First-principles data

1. monoclinic zirconia (No. 14), lithium on the zirconium site, charge -2, spin 1/2, about C1 symmetry, nucleus: Zr with 7 O at 2.05 to 2.25 Å, 2.23 Å from the atom with the most spin: r²SCAN on HSE06 geometries (remark: this charge is never the stable one) ⁹¹Zr quadrupole coupling constant CQ -25.5 MHz, Voronoi spin population of the atom -0.014 electrons
2. HfZrO4 (Pc), F on O's site next to Ti on Hf's site, polar orthorhombic phase, Hf and Zr in alternate (001) planes, charge 0, spin 1/2, on the O site with 2 Hf and 1 Zr at a mean 2.11 Å, about C1 symmetry, nucleus: Zr with 7 O at 2.04 to 2.25 Å, 3.35 Å from the atom with the most spin: PBEsol on HSE06 geometries (remark: not checked against measurements) ⁹¹Zr quadrupole coupling constant CQ 16.0 MHz